rock-salt yttrium antimonide (#225), neutral v$_\text{Y}$, 32-atom simulation cell / DFT (PBEsol) / average outward relaxation of the first-neighbor shell around the defect: -0.043 Å / maximum host-atom displacement Δr$_{max}$: 0.043 Å
PbSi$_5$C$_6$ (#156), neutral Si$_\text{C}$ (site 2 of 6), 36-atom simulation cell / DFT (PBEsol) / average outward relaxation of the first-neighbor shell around the defect: 0.272 Å / maximum host-atom displacement Δr$_{max}$: 0.287 Å
VW$_2$N$_3$ (#38), neutral Va$_\text{N}$ (next to 4 V and 2 W), 30-atom simulation cell / r2SCAN meta-GGA / average outward relaxation of the first-neighbor shell around the defect: 0.020 Å / maximum host-atom displacement Δr$_{max}$: 0.048 Å
In$_2$Ga$_2$S$_3$Se (#156), neutral v$_\text{Ga}$ (site 1 of 2), 32-atom supercell at +1.5% (0001) epitaxial strain / PBE+D3(BJ) / average outward relaxation of the first-neighbor shell around the defect: 0.147 Å / maximum host-atom displacement Δr$_{max}$: 1.047 Å
SrTiO$_3$ (strontium titanate) (#160), neutral v$_\text{O}$, 35-atom simulation cell / DFT (PBEsol) / average outward relaxation of the first-neighbor shell around the defect: 0.148 Å / maximum host-atom displacement Δr$_{max}$: 0.289 Å
polar orthorhombic zirconia, neutral v$_\text{Zr}$, 24-atom simulation cell / DFT (PBEsol) / average outward relaxation of the first-neighbor shell around the defect: 0.256 Å / maximum host-atom displacement Δr$_{max}$: 0.920 Å
Pb2GeS4 (P21/c), neutral Ge vacancy, 28-atom cell / DFT (PBEsol) / average outward relaxation of the first-neighbor shell around the defect: -0.437 Å / maximum host-atom displacement Δr$_{max}$: 1.619 Å
Ge5Si3 (Cm), neutral Ge vacancy (site 2 of 5), 32-atom cell / r2SCAN meta-GGA / average outward relaxation of the first-neighbor shell around the defect: -0.113 Å / maximum host-atom displacement Δr$_{max}$: 0.322 Å
Pb$_4$SnSe$_5$ (#12), neutral Sn$_\text{Se}$ (site 2 of 3), 30-atom simulation cell / DFT (PBEsol) / average outward relaxation of the first-neighbor shell around the defect: 0.013 Å / maximum host-atom displacement Δr$_{max}$: 0.051 Å
PdNiGe (#129), neutral v$_\text{Ge}$, 24-atom simulation cell / DFT (PBEsol) / average outward relaxation of the first-neighbor shell around the defect: -0.056 Å / maximum host-atom displacement Δr$_{max}$: 0.063 Å
W$_3$MoS$_8$ (#187), neutral v$_\text{S}$ (site 1 of 4), 48-atom simulation cell / PBE+D3(BJ) / average outward relaxation of the first-neighbor shell around the defect: -0.046 Å / maximum host-atom displacement Δr$_{max}$: 0.051 Å
ZrPtSi$_2$ (#26), neutral v$_\text{Pt}$, 32-atom simulation cell / r2SCAN meta-GGA / average outward relaxation of the first-neighbor shell around the defect: -0.029 Å / maximum host-atom displacement Δr$_{max}$: 0.166 Å
In$_3$Ga$_2$As$_5$ (#8), neutral In$_\text{As}$ (site 5 of 5), 30-atom simulation cell / r2SCAN meta-GGA / average outward relaxation of the first-neighbor shell around the defect: 0.108 Å / maximum host-atom displacement Δr$_{max}$: 0.127 Å
K2SnO3 (Pnma), neutral Sn vacancy, 24-atom cell / DFT (PBEsol) / average outward relaxation of the first-neighbor shell around the defect: 0.524 Å / maximum host-atom displacement Δr$_{max}$: 1.745 Å
Ga$_3$Al$_2$As$_4$Sb (#44), neutral Ga$_\text{Al}$ (next to 2 As and 2 Sb), 30-atom simulation cell / DFT (PBE) / average outward relaxation of the first-neighbor shell around the defect: 0.004 Å / maximum host-atom displacement Δr$_{max}$: 0.015 Å
ZnN4H8Br2 (C2/m), neutral N-on-Br antisite, 30-atom cell / r2SCAN meta-GGA / average outward relaxation of the first-neighbor shell around the defect: 0.307 Å / maximum host-atom displacement Δr$_{max}$: 0.911 Å